At the DFT (PBEsol) level, In(Sn) in TlSnCl₃ in R3c (site fraction 1/6) shows a lattice constant a of 7.626 Å, a lattice constant c of 18.69 Å, a mean distance from the doped site to its 3 nearest neighbours of 2.702 Å and a change in volume per atom of 0.019 %.

At the r2SCAN meta-GGA level, Ni substituting for Co in MoIr2Co in Cmcm (1 in 8) shows a lattice constant a of 5.406 Å, a lattice constant b of 9.294 Å, a lattice constant c of 4.280 Å, a mean distance from the doped site to its 12 nearest neighbours of 2.667 Å and a change in volume per atom of 0.142 %.

At the r2SCAN meta-GGA level, Li(Au) (12-fold site) in Au₇Cu₂ in P-62m (site fraction 1/21) shows a lattice constant a of 7.773 Å, a lattice constant c of 2.797 Å, a mean distance from the doped site to its 12 nearest neighbours of 2.814 Å and a change in volume per atom of -0.964 %.

At the HSE06 hybrid DFT level, Hf2N2Se in Immm shows a lattice constant a of 3.576 Å, a lattice constant b of 4.113 Å, a lattice constant c of 11.91 Å, a density of 8.799 g/cm³, a mean distance to the nearest neighbour of 2.254 Å and a shortest distance between two atoms of 2.125 Å.

According to DFT (PBEsol), Ba substituting for Ta in Ta in Im-3m (1 in 32) has a lattice constant a of 3.300 Å, a mean distance from the doped site to its 8 nearest neighbours of 2.946 Å and a change in volume per atom of 1.710 %.

At the r2SCAN meta-GGA level, As(Se) (site 1 of 5) in Mg₂Cd₃Se₅ in Cm (site fraction 1/15) shows a lattice constant a of 14.29 Å, a lattice constant b of 4.228 Å, a lattice constant c of 10.56 Å, a mean distance from the doped site to its 4 nearest neighbours of 2.628 Å and a change in volume per atom of 0.098 %.

According to r2SCAN meta-GGA, I(Te) in Pb₂SeTe in Pmmn (site fraction 1/8) has a lattice constant a of 4.423 Å, a lattice constant b of 7.713 Å, a lattice constant c of 7.723 Å, a mean distance from the doped site to its 6 nearest neighbours of 3.439 Å and a change in volume per atom of 1.040 %.

According to HSE06 hybrid DFT, CdCN₂ in C2/m has a lattice constant a of 6.196 Å, a lattice constant b of 3.578 Å, a lattice constant c of 5.266 Å, a density of 4.715 g/cm³, a mean distance to the nearest neighbour of 1.516 Å and a mean distance from Cd to its 6 nearest neighbours of 2.387 Å.

According to r2SCAN meta-GGA, Zr substituting for Ag in AgBC4N4 in P-43m (1 in 4) has a lattice constant a of 5.716 Å, a mean distance from the doped site to its 4 nearest neighbours of 2.127 Å and a change in volume per atom of -1.421 %.

At the r2SCAN meta-GGA level, Al(In) (12-fold site) in YAgIn₅ in P4/mmm (dopant: Al, 10%) shows a lattice constant a of 4.782 Å, a lattice constant c of 7.355 Å, a mean distance from the doped site to its 12 nearest neighbours of 3.225 Å and a change in volume per atom of -2.224 %.

According to DFT (PBEsol), N(O) (site 1 of 2) in NaLa₂TaO₆ in R3 (site fraction 1/24) has a lattice constant a of 5.835 Å, a lattice constant c of 14.36 Å, a mean distance from the doped site to its nearest neighbour of 2.074 Å and a change in volume per atom of 0.389 %.

At the DFT (PBEsol) level, Br(Se) in CsCo₂Se₂ in I4/mmm (site fraction 1/10) shows a lattice constant a of 3.849 Å, a lattice constant c of 14.24 Å, a mean distance from the doped site to its 4 nearest neighbours of 2.443 Å and a change in volume per atom of 0.856 %.